Calculated properties

Calculations on AuGaO2 (R-3m) with PBEsol yield an elastic stiffness coefficient c33 of 463.5 GPa, an elastic stiffness coefficient c44 of 27.82 GPa, a Poisson's ratio ν_H in the Hill approximation of 0.351, a polycrystalline P-wave velocity of 4.949 km s⁻¹, a v_t (polycrystal) of 2.369 km s⁻¹ and a Debye temperature derived from elastic moduli of 346.6 K.
Calculations on Ir1 Ru1 (P-6m2, #187) with PBEsol yield an elastic stiffness coefficient c33 of 721.7 GPa, an elastic stiffness coefficient c44 of 131.4 GPa, a Poisson's ratio ν_H in the Hill approximation of 0.289, a polycrystalline P-wave velocity of 5.893 km s⁻¹, a v_t (polycrystal) of 3.209 km s⁻¹ and a Debye temperature derived from elastic moduli of 445.4 K.
With PBEsol, we obtain for AgAl3 (P4/mmm) an elastic stiffness coefficient c33 of 167.3 GPa, an elastic stiffness coefficient c44 of 40.85 GPa, a Poisson's ratio ν_H in the Hill approximation of 0.307, a polycrystalline P-wave velocity of 5.537 km s⁻¹, a v_t (polycrystal) of 2.923 km s⁻¹ and a Debye temperature derived from elastic moduli of 384.1 K.
Calculations on Pb1 Sn1 Te2 (R-3m, #166) with PBEsol yield an elastic stiffness coefficient c33 of 67.88 GPa, an elastic stiffness coefficient c44 of 48.27 GPa, a Poisson's ratio ν_H in the Hill approximation of 0.236, a polycrystalline P-wave velocity of 3.372 km s⁻¹, a v_t (polycrystal) of 1.982 km s⁻¹ and a Debye temperature derived from elastic moduli of 205.4 K. Experimentally, Pb0.50Sn0.50Te (alloy, NaCl type, Fm-3m) has a Debye temperature of 181.7 K (6.8e+19 carriers per cm³, from elastic constants).
With r2SCAN, we obtain for Al5 Mo1 Rh1 W1 (P4/mmm, #123) an elastic stiffness coefficient c33 of 259.1 GPa, an elastic stiffness coefficient c44 of 100.6 GPa, a Poisson's ratio ν_H in the Hill approximation of 0.314, a polycrystalline P-wave velocity of 6.077 km s⁻¹, a v_t (polycrystal) of 3.162 km s⁻¹ and a Debye temperature derived from elastic moduli of 429.1 K.
With PBEsol, we obtain for InAl2P2Sb (P3m1) an elastic stiffness coefficient c33 of 126.8 GPa, an elastic stiffness coefficient c44 of 22.75 GPa, a Poisson's ratio ν_H in the Hill approximation of 0.318, an empirical-model Hv of 3.906 GPa, a polycrystalline P-wave velocity of 4.930 km s⁻¹ and a v_t (polycrystal) of 2.548 km s⁻¹.
Calculations on WVGeSi3 (P4mm) with PBEsol yield an elastic stiffness coefficient c33 of 438.8 GPa, an elastic stiffness coefficient c44 of 199.9 GPa, an orientationally averaged unscreened plasma frequency of 3.340 eV, an in-plane Drude plasma frequency of 3.818 eV, an intraband plasma energy for polarisation parallel to the c axis of 2.074 eV and a bulk resistivity × MFP, directional mean of 20.57 10⁻¹⁶ Ω m².
With PBEsol, we obtain for N4 Nb2 Ti1 Zr1 (P4mm, #99) an elastic stiffness coefficient c33 of 636.3 GPa, an elastic stiffness coefficient c44 of 107.1 GPa, a Poisson's ratio ν_H in the Hill approximation of 0.269, a polycrystalline P-wave velocity of 8.357 km s⁻¹, a v_t (polycrystal) of 4.696 km s⁻¹ and a Debye temperature derived from elastic moduli of 708.7 K.
Calculations on Nb3 W5 (R32, #155) with r2SCAN yield an elastic stiffness coefficient c33 of 317.1 GPa, an elastic stiffness coefficient c44 of 116.4 GPa, a Poisson's ratio ν_H in the Hill approximation of 0.369, a polycrystalline P-wave velocity of 4.910 km s⁻¹, a v_t (polycrystal) of 2.238 km s⁻¹ and a Debye temperature derived from elastic moduli of 292.8 K.
Calculations on TiMo3Al2C2 (P3m1) with PBEsol yield an elastic stiffness coefficient c33 of 328.1 GPa, an elastic stiffness coefficient c44 of 147.0 GPa, a Poisson's ratio ν_H in the Hill approximation of 0.227, a polycrystalline P-wave velocity of 7.429 km s⁻¹, a v_t (polycrystal) of 4.415 km s⁻¹ and a Debye temperature derived from elastic moduli of 617.6 K.
Calculations on C3 Ti2 Zr1 (I4/mmm, #139) with PBEsol yield an elastic stiffness coefficient c33 of 527.4 GPa, an elastic stiffness coefficient c44 of 158.8 GPa, a Poisson's ratio ν_H in the Hill approximation of 0.213, a polycrystalline P-wave velocity of 9.232 km s⁻¹, a v_t (polycrystal) of 5.573 km s⁻¹ and a Debye temperature derived from elastic moduli of 826.0 K.
With PBEsol, we obtain for As1 Ca2 I1 (R-3m, #166) an elastic stiffness coefficient c33 of 51.76 GPa, an elastic stiffness coefficient c44 of 19.38 GPa, a highest Γ-point phonon frequency of the simulation cell of 230.8 1/cm, a Poisson's ratio ν_H in the Hill approximation of 0.242, a polycrystalline P-wave velocity of 3.978 km s⁻¹ and a v_t (polycrystal) of 2.320 km s⁻¹.